gaseous LaH(NEtMe)2, name: bis(ethylmethylamido)hydridolanthanum | ωB97X-D3(BJ) | Hirshfeld charge on La 0.78 e | Hirshfeld atomic charge of the terminal H on the La centre -0.31 e | least positive Hirshfeld charge on one ethylmethylamido ligand -0.26 e | most positive Hirshfeld charge on one ethylmethylamido ligand -0.22 e
gaseous La(OH)(OiPr)2, name: hydroxodiisopropoxolanthanum | ωB97X-D3(BJ) | Hirshfeld charge on La 1.02 e | Hirshfeld charge on the OH ligand -0.36 e | Hirshfeld charge on each isopropoxo ligand -0.33 e